Calculated properties

Task: estimate the r2SCAN+rVV10 result for the reaction N-H* + Ru(acac)3 → N-Ru(acac)2* + Hacac (Ru(acac)3 = tris(acetylacetonato)ruthenium) at a full inhibitor layer of acetic acid (bound by AcOH + NH2* → C2H3O2* + NH3; 4.3 per nm²), less one molecule per cell, on amorphous Si3N4 with 4.3 NH2 and 4.3 NH per nm² (1.16 nm² cell) (remark: not checked against measurements; from a constrained structure, not a true saddle; its edge-sharing tetrahedra may be unusually reactive; one patch of a glass that a learned potential made; the slab has a lower form).
Answer: saddle-point energy relative to the isolated reactants 1.45 eV, reaction barrier from the adsorbed state 2.63 eV and ΔETS = ETS(with inhibitor) − ETS(without inhibitor), best site on each surface 1.00 eV